{"formula": "Dy8Si8O27(10-2) slab", "sg": "P2/m, no. 10", "xc": "DFT (r2SCAN)", "surface energy per unit area [J m-2]": 1.5}
{"formula": "Hg5In2S8(110) slab", "sg": "I-4m2, no. 119", "xc": "r2SCAN+rVV10", "surface energy per unit area [J m-2]": 0.4}